DFT results

At the r2SCAN+rVV10 level, a polar o-phase (Pca21) HfO2 (001) film with 6 layers of metal ions and vacuum on both sides (polar axis c, each side gains 1 HCl for every 26 Å² cell, face names follow the film's polarization when cut) (remark: not checked against measurements; the film left that phase as it relaxed, and what it became depends on the search; sensitive to the arrangement of H; the k-mesh can miss a band edge) shows an ionisation energy E_I on the P+ side of 7.94 eV, an ionization energy (IE) at the face with negative polarization charge of 7.37 eV, an E_vac − E_CBM at the positive polar face of 3.72 eV, an electron affinity (negative polarization face) of 3.15 eV and a calculated E_gap (counting any surface states) of 4.22 eV. At the r2SCAN+rVV10 level, a polar o-phase (Pca21) Hf0.5Zr0.5O2 (100) film with 6 layers of metal ions and vacuum on both sides (polar axis along c, alternating Hf and Zr planes, 4 H2O adsorbed per 26 Å² surface cell on each side) (remark: not checked against measurements; some molecules are loosely bound and turn easily; sensitive to the arrangement of H; the k-mesh can miss a band edge) shows an ionisation energy E_I on the P+ side of 5.60 eV, an ionization energy (IE) at the face with negative polarization charge of 5.86 eV, an E_vac − E_CBM at the positive polar face of 1.08 eV, an electron affinity (negative polarization face) of 1.35 eV and a calculated E_gap (counting any surface states) of 4.51 eV. At the r2SCAN+rVV10 level, a substrate-free ZrO2 film 2 cation layers thick, cut parallel to the (111) plane of the monoclinic P21/c crystal (4 O replaced by 2 F apiece on each surface per 49 Å² cell) (remark: not checked against measurements; the k-mesh can miss a band edge) shows a mean ionization potential (IP) of the top and bottom surfaces of 10.16 eV, an E_vac − E_CBM averaged over both faces of 5.27 eV and a calculated E_gap (counting any surface states) of 4.89 eV.